r2SCAN meta-GGA gives Cu₆AuZn₅ (Immm, no. 71) a C_abs/V of a small sphere in water (400–700 nm) of 27 μm²/μm³ and a C_abs/V of a small sphere in water (700–1350 nm) of 0.71 μm²/μm³.